| compound | symmetry | system | method | remark | result |
|---|---|---|---|---|---|
| Sc6HfTi3N8 | Cm | - | MACE-MPA-0 (machine-learned potential) | - | vt (polycrystal) 3.732 km/s; ΘD (elastic) 538.4 K |
| sulphotsumoite (Bi3Te2S) | - | Li_Bi (next to 6 Te), sublattice concentration 1/18 | r2SCAN+rVV10 | - | lattice parameter a 4.270 Å; c lattice constant 23.86 Å; average bond length at the dopant site (6 nearest neighbors) 3.029 Å; relative variation of the volume per atom -2.172 % |
| Mn2CoPtNi8 | P2/m | - | SOGGA11 | doubtful: it includes the strain energy of another functional's geometry | heat of formation -0.04 eV atom⁻¹ |
| LiRbO | Pnma | (110) facet, 9.2 Å thick film | DFT-HSE06 | - | theoretical band gap 1.94 eV |
| Co2GdB2 | I4/mmm | (101) facet, 9.9 Å thick film | DFT-PBEsol | - | magnetic moment 1.42 Bohr magnetons per atom |
| chalcopyrite GaCuS2 | - | Be_Cu, sublattice concentration 1/8 | DFT-r2SCAN | - | lattice parameter a 5.327 Å; c lattice constant 10.46 Å; average bond length at the dopant site (4 nearest neighbors) 2.122 Å; relative variation of the volume per atom -0.237 % |
| ZrReS4 | - | neutral S vacancy (site 2 of 3) in a sheet, 36-atom cell, from the pure elements | DFT-PBEsol | - | formation energy E_f 2.87 eV |
| In3GaP4 | P-4m2 | Ge substituting for Ga, 1 in 4 | DFT-r2SCAN | - | lattice parameter a 4.113 Å; c lattice constant 11.57 Å; average bond length at the dopant site (4 nearest neighbors) 2.440 Å; relative variation of the volume per atom 0.663 % |
| Ni2Pt | C2/m | (010) facet, 7.3 Å thick film | DFT-PBEsol | - | mean nearest-neighbour (NN) spacing 2.495 Å; geometric slab thickness excluding atomic radii 5.501 Å; minimum interatomic distance 2.485 Å |
| PtBa2Si | Amm2 | - | DFT-r2SCAN | - | electronic density of states near the Fermi level (within about 0.4 eV) 0.573 states/eV per atom |
| Sn2CdI6 | C2/m | I_i^0, 27 atoms/cell | rVV10 | - | maximum host-atom displacement Δr_max 1.618 Å |
| La6CN2 | P-1 | (110) facet, 9.3 Å thick film | HISS | - | theoretical band gap 0.00 eV |